crystal; case; theory; remark; energy barrier to polarisation reversal, ΔE_b [meV per formula unit]; energy of the polarization-reversed state with respect to the starting state, for a fixed dopant arrangement [meV per formula unit]; half the switched polarization along c [μC cm⁻²]
wurtzite Al0.67Sc0.33N co-doped with Mg (8.33% of cation sites) and Ti (8.33% of cation sites); stress-free, single Al24Sc16Ti4Mg4N48 special quasirandom structure, collective polarization reversal through the hexagonal-BN-like intermediate; r2SCAN+rVV10; not checked against measurements; 29.0; 11.2; 96.9